Relaxed structures from a DFT study of an adlayer of CN on Rh(100)

They can include metastable forms and reference structures, such as a clean host or a free molecule. Learned potentials proposed many of the starting structures, and made any amorphous part.

A slab (CNRh80), relaxed in rev-vdW-DF2 with the first 48 atoms held:
82
Lattice="10.7803 0 0 0 10.7803 0 0 0 25" pbc="T T F"
Rh 0 0 6
Rh 2.695 0 6
Rh 5.39 0 6
Rh 8.085 0 6
Rh 0 2.695 6
Rh 2.695 2.695 6
Rh 5.39 2.695 6
Rh 8.085 2.695 6
Rh 0 5.39 6
Rh 2.695 5.39 6
Rh 5.39 5.39 6
Rh 8.085 5.39 6
Rh 0 8.085 6
Rh 2.695 8.085 6
Rh 5.39 8.085 6
Rh 8.085 8.085 6
Rh 1.347 1.347 7.906
Rh 4.043 1.347 7.906
Rh 6.738 1.347 7.906
Rh 9.433 1.347 7.906
Rh 1.347 4.043 7.906
Rh 4.043 4.043 7.906
Rh 6.738 4.043 7.906
Rh 9.433 4.043 7.906
Rh 1.347 6.738 7.906
Rh 4.043 6.738 7.906
Rh 6.738 6.738 7.906
Rh 9.433 6.738 7.906
Rh 1.347 9.433 7.906
Rh 4.043 9.433 7.906
Rh 6.738 9.433 7.906
Rh 9.433 9.433 7.906
Rh 0 0 9.811
Rh 2.695 0 9.811
Rh 5.39 0 9.811
Rh 8.085 0 9.811
Rh 0 2.695 9.811
Rh 2.695 2.695 9.811
Rh 5.39 2.695 9.811
Rh 8.085 2.695 9.811
Rh 0 5.39 9.811
Rh 2.695 5.39 9.811
Rh 5.39 5.39 9.811
Rh 8.085 5.39 9.811
Rh 0 8.085 9.811
Rh 2.695 8.085 9.811
Rh 5.39 8.085 9.811
Rh 8.085 8.085 9.811
Rh 4.043 1.348 11.729
Rh 9.433 1.336 11.733
Rh 1.342 1.352 11.736
Rh 6.743 1.352 11.736
Rh 1.344 4.046 11.739
Rh 4.043 4.044 11.736
Rh 6.741 4.046 11.739
Rh 9.433 4.037 11.733
Rh 1.352 6.741 11.718
Rh 4.043 6.736 11.731
Rh 6.733 6.741 11.718
Rh 9.433 6.741 11.73
Rh 1.349 9.432 11.726
Rh 4.043 9.431 11.723
Rh 6.736 9.432 11.726
Rh 9.433 9.43 11.729
Rh 2.705 2.687 13.549
Rh 5.38 2.687 13.549
Rh 0.011 8.094 13.549
Rh 8.074 8.094 13.549
Rh 0.007 10.757 13.55
Rh 8.078 10.757 13.55
Rh 0.052 2.646 13.644
Rh 8.033 2.646 13.644
Rh 0.025 5.428 13.649
Rh 2.703 5.4 13.554
Rh 5.382 5.4 13.554
Rh 8.06 5.428 13.649
Rh 2.696 8.084 13.551
Rh 5.389 8.084 13.551
Rh 2.697 10.776 13.553
Rh 5.388 10.776 13.553
C 9.433 4.387 14.663
N 9.433 3.2 15.107

A slab (C4N4Rh80), relaxed in rev-vdW-DF2 with the first 48 atoms held:
88
Lattice="10.7803 0 0 0 10.7803 0 0 0 25" pbc="T T F"
Rh 0 0 6
Rh 2.695 0 6
Rh 5.39 0 6
Rh 8.085 0 6
Rh 0 2.695 6
Rh 2.695 2.695 6
Rh 5.39 2.695 6
Rh 8.085 2.695 6
Rh 0 5.39 6
Rh 2.695 5.39 6
Rh 5.39 5.39 6
Rh 8.085 5.39 6
Rh 0 8.085 6
Rh 2.695 8.085 6
Rh 5.39 8.085 6
Rh 8.085 8.085 6
Rh 1.347 1.347 7.906
Rh 4.043 1.347 7.906
Rh 6.738 1.347 7.906
Rh 9.433 1.347 7.906
Rh 1.347 4.043 7.906
Rh 4.043 4.043 7.906
Rh 6.738 4.043 7.906
Rh 9.433 4.043 7.906
Rh 1.347 6.738 7.906
Rh 4.043 6.738 7.906
Rh 6.738 6.738 7.906
Rh 9.433 6.738 7.906
Rh 1.347 9.433 7.906
Rh 4.043 9.433 7.906
Rh 6.738 9.433 7.906
Rh 9.433 9.433 7.906
Rh 0 0 9.811
Rh 2.695 0 9.811
Rh 5.39 0 9.811
Rh 8.085 0 9.811
Rh 0 2.695 9.811
Rh 2.695 2.695 9.811
Rh 5.39 2.695 9.811
Rh 8.085 2.695 9.811
Rh 0 5.39 9.811
Rh 2.695 5.39 9.811
Rh 5.39 5.39 9.811
Rh 8.085 5.39 9.811
Rh 0 8.085 9.811
Rh 2.695 8.085 9.811
Rh 5.39 8.085 9.811
Rh 8.085 8.085 9.811
Rh 1.357 1.343 11.724
Rh 6.748 1.343 11.724
Rh 4.053 1.352 11.724
Rh 9.443 1.352 11.724
Rh 1.336 4.043 11.716
Rh 4.033 4.043 11.715
Rh 6.726 4.043 11.716
Rh 9.424 4.043 11.715
Rh 1.357 6.742 11.724
Rh 4.053 6.733 11.724
Rh 6.748 6.742 11.724
Rh 9.443 6.733 11.724
Rh 1.338 9.433 11.715
Rh 4.031 9.433 11.716
Rh 6.729 9.433 11.715
Rh 9.421 9.433 11.716
Rh 5.387 0.012 13.615
Rh 10.777 0.012 13.615
Rh 2.662 0.05 13.623
Rh 8.052 0.05 13.623
Rh 5.357 2.645 13.623
Rh 10.748 2.645 13.623
Rh 2.692 2.683 13.615
Rh 8.082 2.683 13.615
Rh 2.692 5.402 13.615
Rh 5.357 5.44 13.623
Rh 8.082 5.402 13.615
Rh 10.748 5.441 13.623
Rh 2.662 8.035 13.623
Rh 8.053 8.035 13.623
Rh 5.387 8.073 13.615
Rh 10.777 8.073 13.615
C 1.647 4.043 14.66
C 7.038 4.043 14.66
C 4.343 9.433 14.66
C 9.732 9.433 14.66
N 0.468 4.043 15.119
N 5.858 4.043 15.12
N 3.163 9.433 15.12
N 8.553 9.433 15.119

A slab (C4N4Rh80), relaxed in rev-vdW-DF2 with the first 48 atoms held:
88
Lattice="10.7803 0 0 0 10.7803 0 0 0 25" pbc="T T F"
Rh 0 0 6
Rh 2.695 0 6
Rh 5.39 0 6
Rh 8.085 0 6
Rh 0 2.695 6
Rh 2.695 2.695 6
Rh 5.39 2.695 6
Rh 8.085 2.695 6
Rh 0 5.39 6
Rh 2.695 5.39 6
Rh 5.39 5.39 6
Rh 8.085 5.39 6
Rh 0 8.085 6
Rh 2.695 8.085 6
Rh 5.39 8.085 6
Rh 8.085 8.085 6
Rh 1.347 1.347 7.906
Rh 4.043 1.347 7.906
Rh 6.738 1.347 7.906
Rh 9.433 1.347 7.906
Rh 1.347 4.043 7.906
Rh 4.043 4.043 7.906
Rh 6.738 4.043 7.906
Rh 9.433 4.043 7.906
Rh 1.347 6.738 7.906
Rh 4.043 6.738 7.906
Rh 6.738 6.738 7.906
Rh 9.433 6.738 7.906
Rh 1.347 9.433 7.906
Rh 4.043 9.433 7.906
Rh 6.738 9.433 7.906
Rh 9.433 9.433 7.906
Rh 0 0 9.811
Rh 2.695 0 9.811
Rh 5.39 0 9.811
Rh 8.085 0 9.811
Rh 0 2.695 9.811
Rh 2.695 2.695 9.811
Rh 5.39 2.695 9.811
Rh 8.085 2.695 9.811
Rh 0 5.39 9.811
Rh 2.695 5.39 9.811
Rh 5.39 5.39 9.811
Rh 8.085 5.39 9.811
Rh 0 8.085 9.811
Rh 2.695 8.085 9.811
Rh 5.39 8.085 9.811
Rh 8.085 8.085 9.811
Rh 1.361 1.344 11.727
Rh 4.056 1.349 11.727
Rh 6.744 1.329 11.717
Rh 9.432 1.362 11.744
Rh 1.341 4.043 11.719
Rh 4.049 4.046 11.721
Rh 6.733 4.037 11.714
Rh 9.42 4.047 11.722
Rh 1.36 6.74 11.727
Rh 4.045 6.741 11.708
Rh 6.743 6.749 11.717
Rh 9.443 6.731 11.725
Rh 1.339 9.434 11.715
Rh 4.03 9.431 11.716
Rh 6.727 9.431 11.71
Rh 9.424 9.432 11.714
Rh 0 0.012 13.618
Rh 2.664 0.046 13.625
Rh 5.391 0.001 13.617
Rh 8.05 0.027 13.618
Rh 5.364 2.649 13.616
Rh 2.711 2.683 13.618
Rh 8.09 2.659 13.609
Rh 10.756 2.654 13.618
Rh 2.705 5.404 13.624
Rh 5.382 5.42 13.623
Rh 8.072 5.414 13.612
Rh 10.751 5.439 13.626
Rh 2.666 8.034 13.62
Rh 8.051 8.035 13.62
Rh 0 8.071 13.614
Rh 5.388 8.064 13.619
C 1.649 4.032 14.654
C 6.724 4.339 14.66
C 4.345 9.425 14.661
C 9.737 9.431 14.661
N 0.473 4.048 15.126
N 3.166 9.431 15.122
N 8.558 9.426 15.123
N 6.729 3.174 15.151

A slab (C4N4Rh80), relaxed in rev-vdW-DF2 with the first 48 atoms held:
88
Lattice="10.7803 0 0 0 10.7803 0 0 0 25" pbc="T T F"
Rh 0 0 6
Rh 2.695 0 6
Rh 5.39 0 6
Rh 8.085 0 6
Rh 0 2.695 6
Rh 2.695 2.695 6
Rh 5.39 2.695 6
Rh 8.085 2.695 6
Rh 0 5.39 6
Rh 2.695 5.39 6
Rh 5.39 5.39 6
Rh 8.085 5.39 6
Rh 0 8.085 6
Rh 2.695 8.085 6
Rh 5.39 8.085 6
Rh 8.085 8.085 6
Rh 1.347 1.347 7.906
Rh 4.043 1.347 7.906
Rh 6.738 1.347 7.906
Rh 9.433 1.347 7.906
Rh 1.347 4.043 7.906
Rh 4.043 4.043 7.906
Rh 6.738 4.043 7.906
Rh 9.433 4.043 7.906
Rh 1.347 6.738 7.906
Rh 4.043 6.738 7.906
Rh 6.738 6.738 7.906
Rh 9.433 6.738 7.906
Rh 1.347 9.433 7.906
Rh 4.043 9.433 7.906
Rh 6.738 9.433 7.906
Rh 9.433 9.433 7.906
Rh 0 0 9.811
Rh 2.695 0 9.811
Rh 5.39 0 9.811
Rh 8.085 0 9.811
Rh 0 2.695 9.811
Rh 2.695 2.695 9.811
Rh 5.39 2.695 9.811
Rh 8.085 2.695 9.811
Rh 0 5.39 9.811
Rh 2.695 5.39 9.811
Rh 5.39 5.39 9.811
Rh 8.085 5.39 9.811
Rh 0 8.085 9.811
Rh 2.695 8.085 9.811
Rh 5.39 8.085 9.811
Rh 8.085 8.085 9.811
Rh 1.342 1.343 11.712
Rh 4.065 1.345 11.733
Rh 6.735 1.348 11.71
Rh 9.402 1.346 11.735
Rh 1.352 4.029 11.722
Rh 6.737 4.043 11.713
Rh 9.446 4.047 11.745
Rh 4.037 4.057 11.726
Rh 1.348 6.732 11.72
Rh 4.032 6.743 11.71
Rh 6.738 6.74 11.713
Rh 9.441 6.744 11.71
Rh 1.352 9.434 11.72
Rh 4.048 9.425 11.71
Rh 6.737 9.432 11.715
Rh 9.434 9.436 11.727
Rh 5.343 0.009 13.614
Rh 8.107 0.013 13.611
Rh 2.717 2.684 13.613
Rh 5.342 2.682 13.615
Rh 8.108 2.681 13.612
Rh 10.744 2.704 13.61
Rh 2.741 5.364 13.623
Rh 5.372 5.407 13.62
Rh 8.101 5.408 13.625
Rh 10.742 5.369 13.616
Rh 2.713 8.093 13.63
Rh 5.368 8.071 13.626
Rh 8.104 8.068 13.632
Rh 10.766 8.099 13.623
Rh 10.739 10.75 13.61
Rh 2.72 10.771 13.617
C 1.636 1.334 14.651
C 6.736 4.365 14.662
C 1.339 7.037 14.656
C 6.737 9.112 14.664
N 0.473 1.341 15.149
N 6.73 3.184 15.12
N 1.353 5.864 15.131
N 6.731 10.293 15.122

A slab (C4N4Rh80), relaxed in rev-vdW-DF2 with the first 48 atoms held:
88
Lattice="10.7803 0 0 0 10.7803 0 0 0 25" pbc="T T F"
Rh 0 0 6
Rh 2.695 0 6
Rh 5.39 0 6
Rh 8.085 0 6
Rh 0 2.695 6
Rh 2.695 2.695 6
Rh 5.39 2.695 6
Rh 8.085 2.695 6
Rh 0 5.39 6
Rh 2.695 5.39 6
Rh 5.39 5.39 6
Rh 8.085 5.39 6
Rh 0 8.085 6
Rh 2.695 8.085 6
Rh 5.39 8.085 6
Rh 8.085 8.085 6
Rh 1.347 1.347 7.906
Rh 4.043 1.347 7.906
Rh 6.738 1.347 7.906
Rh 9.433 1.347 7.906
Rh 1.347 4.043 7.906
Rh 4.043 4.043 7.906
Rh 6.738 4.043 7.906
Rh 9.433 4.043 7.906
Rh 1.347 6.738 7.906
Rh 4.043 6.738 7.906
Rh 6.738 6.738 7.906
Rh 9.433 6.738 7.906
Rh 1.347 9.433 7.906
Rh 4.043 9.433 7.906
Rh 6.738 9.433 7.906
Rh 9.433 9.433 7.906
Rh 0 0 9.811
Rh 2.695 0 9.811
Rh 5.39 0 9.811
Rh 8.085 0 9.811
Rh 0 2.695 9.811
Rh 2.695 2.695 9.811
Rh 5.39 2.695 9.811
Rh 8.085 2.695 9.811
Rh 0 5.39 9.811
Rh 2.695 5.39 9.811
Rh 5.39 5.39 9.811
Rh 8.085 5.39 9.811
Rh 0 8.085 9.811
Rh 2.695 8.085 9.811
Rh 5.39 8.085 9.811
Rh 8.085 8.085 9.811
Rh 1.363 1.347 11.729
Rh 4.043 1.347 11.688
Rh 6.723 1.347 11.729
Rh 1.346 4.043 11.704
Rh 4.043 4.043 11.717
Rh 6.739 4.043 11.704
Rh 9.433 4.043 11.718
Rh 1.363 6.738 11.729
Rh 4.043 6.738 11.688
Rh 6.723 6.738 11.729
Rh 1.346 9.433 11.704
Rh 4.043 9.433 11.717
Rh 6.739 9.433 11.704
Rh 9.433 9.433 11.718
Rh 9.433 1.348 11.762
Rh 9.433 6.738 11.762
Rh 2.724 0.017 13.626
Rh 5.361 0.017 13.626
Rh 8.102 0.034 13.612
Rh 10.763 0.033 13.612
Rh 2.724 2.678 13.626
Rh 5.361 2.678 13.626
Rh 8.102 2.662 13.612
Rh 10.763 2.662 13.612
Rh 2.724 5.407 13.626
Rh 5.361 5.407 13.626
Rh 8.102 5.424 13.612
Rh 10.763 5.423 13.612
Rh 2.724 8.068 13.626
Rh 5.361 8.068 13.626
Rh 8.102 8.052 13.612
Rh 10.763 8.052 13.612
C 1.664 4.042 14.656
C 6.421 4.043 14.656
C 1.664 9.433 14.656
C 6.421 9.433 14.656
N 0.49 4.043 15.13
N 7.595 4.043 15.129
N 0.49 9.433 15.13
N 7.595 9.433 15.129

A slab (C6N6Rh80), relaxed in rev-vdW-DF2 with the first 48 atoms held:
92
Lattice="10.7803 0 0 0 10.7803 0 0 0 25" pbc="T T F"
Rh 0 0 6
Rh 2.695 0 6
Rh 5.39 0 6
Rh 8.085 0 6
Rh 0 2.695 6
Rh 2.695 2.695 6
Rh 5.39 2.695 6
Rh 8.085 2.695 6
Rh 0 5.39 6
Rh 2.695 5.39 6
Rh 5.39 5.39 6
Rh 8.085 5.39 6
Rh 0 8.085 6
Rh 2.695 8.085 6
Rh 5.39 8.085 6
Rh 8.085 8.085 6
Rh 1.347 1.347 7.906
Rh 4.043 1.347 7.906
Rh 6.738 1.347 7.906
Rh 9.433 1.347 7.906
Rh 1.347 4.043 7.906
Rh 4.043 4.043 7.906
Rh 6.738 4.043 7.906
Rh 9.433 4.043 7.906
Rh 1.347 6.738 7.906
Rh 4.043 6.738 7.906
Rh 6.738 6.738 7.906
Rh 9.433 6.738 7.906
Rh 1.347 9.433 7.906
Rh 4.043 9.433 7.906
Rh 6.738 9.433 7.906
Rh 9.433 9.433 7.906
Rh 0 0 9.811
Rh 2.695 0 9.811
Rh 5.39 0 9.811
Rh 8.085 0 9.811
Rh 0 2.695 9.811
Rh 2.695 2.695 9.811
Rh 5.39 2.695 9.811
Rh 8.085 2.695 9.811
Rh 0 5.39 9.811
Rh 2.695 5.39 9.811
Rh 5.39 5.39 9.811
Rh 8.085 5.39 9.811
Rh 0 8.085 9.811
Rh 2.695 8.085 9.811
Rh 5.39 8.085 9.811
Rh 8.085 8.085 9.811
Rh 1.341 1.348 11.712
Rh 4.035 1.348 11.713
Rh 6.731 1.348 11.717
Rh 1.375 4.043 11.733
Rh 4.051 4.043 11.714
Rh 6.731 4.043 11.698
Rh 9.431 4.043 11.703
Rh 1.341 6.738 11.712
Rh 4.036 6.738 11.713
Rh 6.73 6.738 11.717
Rh 1.374 9.433 11.732
Rh 4.051 9.433 11.714
Rh 6.731 9.433 11.698
Rh 9.43 9.433 11.703
Rh 9.427 1.347 11.751
Rh 9.427 6.738 11.751
Rh 8.11 0.031 13.603
Rh 10.733 0.034 13.603
Rh 8.111 2.664 13.604
Rh 10.733 2.661 13.603
Rh 8.11 5.421 13.603
Rh 10.733 5.424 13.602
Rh 8.11 8.055 13.603
Rh 10.732 8.052 13.602
Rh 5.396 0 13.696
Rh 2.666 2.707 13.694
Rh 5.396 2.695 13.696
Rh 2.666 5.379 13.694
Rh 5.396 5.39 13.696
Rh 2.666 8.098 13.693
Rh 5.395 8.085 13.697
Rh 2.666 10.768 13.694
C 4.34 1.347 14.746
C 1.486 4.043 14.664
C 6.516 4.043 14.702
C 4.34 6.738 14.747
C 1.486 9.433 14.663
C 6.517 9.432 14.702
N 0.338 4.043 15.186
N 7.694 4.042 15.16
N 0.338 9.433 15.186
N 7.695 9.433 15.159
N 3.187 1.348 15.261
N 3.186 6.739 15.26

A slab (C6N6Rh80), relaxed in rev-vdW-DF2 with the first 48 atoms held:
92
Lattice="10.7803 0 0 0 10.7803 0 0 0 25" pbc="T T F"
Rh 0 0 6
Rh 2.695 0 6
Rh 5.39 0 6
Rh 8.085 0 6
Rh 0 2.695 6
Rh 2.695 2.695 6
Rh 5.39 2.695 6
Rh 8.085 2.695 6
Rh 0 5.39 6
Rh 2.695 5.39 6
Rh 5.39 5.39 6
Rh 8.085 5.39 6
Rh 0 8.085 6
Rh 2.695 8.085 6
Rh 5.39 8.085 6
Rh 8.085 8.085 6
Rh 1.347 1.347 7.906
Rh 4.043 1.347 7.906
Rh 6.738 1.347 7.906
Rh 9.433 1.347 7.906
Rh 1.347 4.043 7.906
Rh 4.043 4.043 7.906
Rh 6.738 4.043 7.906
Rh 9.433 4.043 7.906
Rh 1.347 6.738 7.906
Rh 4.043 6.738 7.906
Rh 6.738 6.738 7.906
Rh 9.433 6.738 7.906
Rh 1.347 9.433 7.906
Rh 4.043 9.433 7.906
Rh 6.738 9.433 7.906
Rh 9.433 9.433 7.906
Rh 0 0 9.811
Rh 2.695 0 9.811
Rh 5.39 0 9.811
Rh 8.085 0 9.811
Rh 0 2.695 9.811
Rh 2.695 2.695 9.811
Rh 5.39 2.695 9.811
Rh 8.085 2.695 9.811
Rh 0 5.39 9.811
Rh 2.695 5.39 9.811
Rh 5.39 5.39 9.811
Rh 8.085 5.39 9.811
Rh 0 8.085 9.811
Rh 2.695 8.085 9.811
Rh 5.39 8.085 9.811
Rh 8.085 8.085 9.811
Rh 1.346 1.347 11.718
Rh 4.043 1.347 11.713
Rh 6.735 1.347 11.711
Rh 1.363 4.03 11.714
Rh 4.042 4.042 11.714
Rh 9.433 4.043 11.703
Rh 6.722 4.055 11.715
Rh 1.35 6.738 11.711
Rh 4.043 6.738 11.713
Rh 6.739 6.738 11.718
Rh 1.363 9.445 11.714
Rh 4.043 9.433 11.714
Rh 6.722 9.42 11.715
Rh 9.433 9.433 11.703
Rh 9.429 1.347 11.751
Rh 9.437 6.737 11.751
Rh 8.116 0.033 13.606
Rh 10.738 0.031 13.599
Rh 8.116 2.662 13.606
Rh 10.738 2.664 13.6
Rh 8.127 5.421 13.599
Rh 10.75 5.423 13.606
Rh 8.127 8.054 13.599
Rh 10.75 8.052 13.606
Rh 5.397 0.003 13.698
Rh 2.668 2.712 13.693
Rh 5.396 2.692 13.698
Rh 2.688 5.393 13.698
Rh 5.417 5.373 13.694
Rh 2.688 8.082 13.698
Rh 5.417 8.102 13.694
Rh 2.668 10.763 13.693
C 6.555 4.022 14.683
C 1.529 4.063 14.683
C 1.529 9.412 14.684
C 6.556 9.453 14.683
C 4.349 1.347 14.753
C 3.735 6.737 14.753
N 0.365 4.037 15.173
N 7.719 4.047 15.172
N 0.365 9.438 15.173
N 7.72 9.428 15.172
N 3.192 1.347 15.256
N 4.893 6.737 15.256

A slab (C6N6Rh80), relaxed in rev-vdW-DF2 with the first 48 atoms held:
92
Lattice="10.7803 0 0 0 10.7803 0 0 0 25" pbc="T T F"
Rh 0 0 6
Rh 2.695 0 6
Rh 5.39 0 6
Rh 8.085 0 6
Rh 0 2.695 6
Rh 2.695 2.695 6
Rh 5.39 2.695 6
Rh 8.085 2.695 6
Rh 0 5.39 6
Rh 2.695 5.39 6
Rh 5.39 5.39 6
Rh 8.085 5.39 6
Rh 0 8.085 6
Rh 2.695 8.085 6
Rh 5.39 8.085 6
Rh 8.085 8.085 6
Rh 1.347 1.347 7.906
Rh 4.043 1.347 7.906
Rh 6.738 1.347 7.906
Rh 9.433 1.347 7.906
Rh 1.347 4.043 7.906
Rh 4.043 4.043 7.906
Rh 6.738 4.043 7.906
Rh 9.433 4.043 7.906
Rh 1.347 6.738 7.906
Rh 4.043 6.738 7.906
Rh 6.738 6.738 7.906
Rh 9.433 6.738 7.906
Rh 1.347 9.433 7.906
Rh 4.043 9.433 7.906
Rh 6.738 9.433 7.906
Rh 9.433 9.433 7.906
Rh 0 0 9.811
Rh 2.695 0 9.811
Rh 5.39 0 9.811
Rh 8.085 0 9.811
Rh 0 2.695 9.811
Rh 2.695 2.695 9.811
Rh 5.39 2.695 9.811
Rh 8.085 2.695 9.811
Rh 0 5.39 9.811
Rh 2.695 5.39 9.811
Rh 5.39 5.39 9.811
Rh 8.085 5.39 9.811
Rh 0 8.085 9.811
Rh 2.695 8.085 9.811
Rh 5.39 8.085 9.811
Rh 8.085 8.085 9.811
Rh 1.336 1.349 11.713
Rh 6.735 1.334 11.715
Rh 4.041 1.357 11.729
Rh 1.37 4.042 11.735
Rh 4.055 4.045 11.719
Rh 6.726 4.036 11.696
Rh 9.419 4.049 11.707
Rh 1.341 6.736 11.713
Rh 4.033 6.737 11.711
Rh 6.734 6.741 11.712
Rh 9.439 6.751 11.731
Rh 1.372 9.434 11.733
Rh 4.047 9.431 11.708
Rh 6.729 9.427 11.696
Rh 9.429 9.433 11.702
Rh 9.424 1.345 11.755
Rh 8.108 0.014 13.605
Rh 10.729 0.033 13.604
Rh 8.098 2.662 13.597
Rh 10.716 2.664 13.609
Rh 8.091 5.413 13.594
Rh 10.717 5.43 13.611
Rh 8.111 8.049 13.602
Rh 10.73 8.05 13.601
Rh 2.66 2.711 13.698
Rh 5.377 2.671 13.706
Rh 2.667 5.373 13.695
Rh 5.407 5.391 13.698
Rh 2.666 8.094 13.693
Rh 5.395 8.081 13.695
Rh 2.658 10.762 13.687
Rh 5.392 10.76 13.687
C 4.294 1.3 14.719
C 1.471 4.041 14.659
C 6.828 4.311 14.681
C 4.32 6.735 14.73
C 1.477 9.423 14.661
C 6.513 9.425 14.708
N 6.837 3.169 15.218
N 0.327 4.049 15.192
N 0.333 9.43 15.19
N 7.691 9.423 15.164
N 3.162 1.341 15.272
N 3.178 6.732 15.268

A slab (C6N6Rh80), relaxed in rev-vdW-DF2 with the first 48 atoms held:
92
Lattice="10.7803 0 0 0 10.7803 0 0 0 25" pbc="T T F"
Rh 0 0 6
Rh 2.695 0 6
Rh 5.39 0 6
Rh 8.085 0 6
Rh 0 2.695 6
Rh 2.695 2.695 6
Rh 5.39 2.695 6
Rh 8.085 2.695 6
Rh 0 5.39 6
Rh 2.695 5.39 6
Rh 5.39 5.39 6
Rh 8.085 5.39 6
Rh 0 8.085 6
Rh 2.695 8.085 6
Rh 5.39 8.085 6
Rh 8.085 8.085 6
Rh 1.347 1.347 7.906
Rh 4.043 1.347 7.906
Rh 6.738 1.347 7.906
Rh 9.433 1.347 7.906
Rh 1.347 4.043 7.906
Rh 4.043 4.043 7.906
Rh 6.738 4.043 7.906
Rh 9.433 4.043 7.906
Rh 1.347 6.738 7.906
Rh 4.043 6.738 7.906
Rh 6.738 6.738 7.906
Rh 9.433 6.738 7.906
Rh 1.347 9.433 7.906
Rh 4.043 9.433 7.906
Rh 6.738 9.433 7.906
Rh 9.433 9.433 7.906
Rh 0 0 9.811
Rh 2.695 0 9.811
Rh 5.39 0 9.811
Rh 8.085 0 9.811
Rh 0 2.695 9.811
Rh 2.695 2.695 9.811
Rh 5.39 2.695 9.811
Rh 8.085 2.695 9.811
Rh 0 5.39 9.811
Rh 2.695 5.39 9.811
Rh 5.39 5.39 9.811
Rh 8.085 5.39 9.811
Rh 0 8.085 9.811
Rh 2.695 8.085 9.811
Rh 5.39 8.085 9.811
Rh 8.085 8.085 9.811
Rh 1.338 1.349 11.711
Rh 6.74 1.349 11.72
Rh 9.438 1.333 11.731
Rh 4.04 1.357 11.73
Rh 1.366 4.043 11.735
Rh 4.043 4.043 11.714
Rh 6.72 4.043 11.694
Rh 9.42 4.043 11.703
Rh 1.338 6.737 11.711
Rh 4.04 6.728 11.73
Rh 6.74 6.737 11.72
Rh 9.438 6.752 11.731
Rh 1.375 9.433 11.735
Rh 4.048 9.433 11.709
Rh 6.729 9.433 11.7
Rh 9.428 9.433 11.705
Rh 8.113 0.033 13.608
Rh 10.73 0.035 13.603
Rh 8.091 2.688 13.598
Rh 10.71 2.656 13.611
Rh 8.091 5.397 13.598
Rh 10.71 5.43 13.611
Rh 8.113 8.052 13.608
Rh 10.73 8.05 13.603
Rh 2.648 2.708 13.695
Rh 5.376 2.677 13.691
Rh 2.647 5.377 13.695
Rh 5.376 5.409 13.691
Rh 2.662 8.099 13.692
Rh 5.398 8.089 13.695
Rh 2.662 10.766 13.692
Rh 5.399 10.776 13.695
C 4.3 1.324 14.725
C 1.472 4.043 14.662
C 7.107 4.043 14.703
C 4.3 6.761 14.725
C 1.474 9.433 14.662
C 6.515 9.433 14.706
N 0.323 4.043 15.184
N 5.961 4.043 15.229
N 0.329 9.433 15.19
N 7.694 9.433 15.161
N 3.164 1.349 15.272
N 3.164 6.736 15.272

A slab (C8N8Rh80), relaxed in rev-vdW-DF2 with the first 48 atoms held:
96
Lattice="10.7803 0 0 0 10.7803 0 0 0 25" pbc="T T F"
Rh 0 0 6
Rh 2.695 0 6
Rh 5.39 0 6
Rh 8.085 0 6
Rh 0 2.695 6
Rh 2.695 2.695 6
Rh 5.39 2.695 6
Rh 8.085 2.695 6
Rh 0 5.39 6
Rh 2.695 5.39 6
Rh 5.39 5.39 6
Rh 8.085 5.39 6
Rh 0 8.085 6
Rh 2.695 8.085 6
Rh 5.39 8.085 6
Rh 8.085 8.085 6
Rh 1.347 1.347 7.906
Rh 4.043 1.347 7.906
Rh 6.738 1.347 7.906
Rh 9.433 1.347 7.906
Rh 1.347 4.043 7.906
Rh 4.043 4.043 7.906
Rh 6.738 4.043 7.906
Rh 9.433 4.043 7.906
Rh 1.347 6.738 7.906
Rh 4.043 6.738 7.906
Rh 6.738 6.738 7.906
Rh 9.433 6.738 7.906
Rh 1.347 9.433 7.906
Rh 4.043 9.433 7.906
Rh 6.738 9.433 7.906
Rh 9.433 9.433 7.906
Rh 0 0 9.811
Rh 2.695 0 9.811
Rh 5.39 0 9.811
Rh 8.085 0 9.811
Rh 0 2.695 9.811
Rh 2.695 2.695 9.811
Rh 5.39 2.695 9.811
Rh 8.085 2.695 9.811
Rh 0 5.39 9.811
Rh 2.695 5.39 9.811
Rh 5.39 5.39 9.811
Rh 8.085 5.39 9.811
Rh 0 8.085 9.811
Rh 2.695 8.085 9.811
Rh 5.39 8.085 9.811
Rh 8.085 8.085 9.811
Rh 4.043 1.338 11.697
Rh 9.433 1.338 11.697
Rh 1.347 1.354 11.733
Rh 6.738 1.354 11.733
Rh 1.348 4.033 11.697
Rh 4.043 4.049 11.733
Rh 6.738 4.033 11.697
Rh 9.433 4.049 11.733
Rh 1.348 6.744 11.733
Rh 4.043 6.728 11.697
Rh 6.738 6.744 11.733
Rh 9.433 6.728 11.697
Rh 1.348 9.423 11.697
Rh 4.043 9.439 11.733
Rh 6.738 9.423 11.697
Rh 9.433 9.439 11.733
Rh 0.017 2.644 13.676
Rh 2.679 2.645 13.676
Rh 5.407 2.645 13.676
Rh 8.069 2.645 13.676
Rh 2.712 5.34 13.676
Rh 5.374 5.34 13.676
Rh 8.101 5.34 13.676
Rh 10.764 5.34 13.676
Rh 0.016 8.034 13.675
Rh 2.679 8.035 13.676
Rh 5.407 8.035 13.677
Rh 8.069 8.035 13.676
Rh 2.712 10.73 13.676
Rh 5.374 10.73 13.676
Rh 8.102 10.73 13.676
Rh 10.764 10.73 13.676
C 1.348 1.516 14.699
C 6.738 1.517 14.699
C 4.043 4.213 14.7
C 9.433 4.211 14.698
C 1.348 6.906 14.698
C 6.738 6.908 14.7
C 4.043 9.601 14.698
C 9.433 9.602 14.7
N 1.348 0.406 15.292
N 6.738 0.406 15.292
N 4.042 3.102 15.292
N 9.434 3.101 15.292
N 1.348 5.796 15.292
N 6.738 5.797 15.292
N 4.043 8.492 15.293
N 9.434 8.491 15.291
